{"formula": "IGZO (InGaZnO4)", "case": "interstitial Li diffusion, ordered crystalline, 1+ charge state", "xc": "CCSD(T) embedded in RPA+", "remark": "this method missed its lab check", "ΔE_m ([0 1 0] direction) [eV]": 0.34}